DFT results

Mg3In2Ga intermetallic, (010)-oriented film, thickness ≈ 14 Å, indexed as {110} in the underlying tetragonal cell, Pb substituted for the outermost Ga by TM => WF 3.79 eV
NpOs2Si2 (I4/mmm) by PBEsol+SOC => theoretical VBM–CBM gap 0.00 eV
Sr2Pd2Ga intermetallic (Fdd2), (1 0 0) facet, t_film = 10.1 Å by PBEsol => surface formation energy 0.94 J m⁻²
KAgF2 (Pmma) by r²SCAN => ρ 4.714 g cm⁻³, average nearest-neighbor distance ⟨d_NN⟩ 2.525 Å, mean Ag–neighbor distance (6 nearest neighbors) 2.542 Å, mean K–neighbor distance (6 nearest neighbors) 2.541 Å